{"formula": "Co5Zr4Sc", "sg": "#123", "xc": "r2SCAN", "local magnetic moment on Sc [Bohr magnetons]": -0.29}
{"formula": "Gd2YCuAl3Si2", "sg": "Amm2", "xc": "r2SCAN", "Cu-site V_zz [×10²¹ V/m²]": -1.12, "asymmetry parameter η of the Cu EFG tensor": 0.12, "absolute value of the nuclear quadrupole coupling constant of copper [MHz]": 5.97, "highest nuclear quadrupole resonance frequency of copper [MHz]": 2.99, "Si-site V_zz [×10²¹ V/m²]": -3.84, "asymmetry parameter η of the Si EFG tensor": 0.05}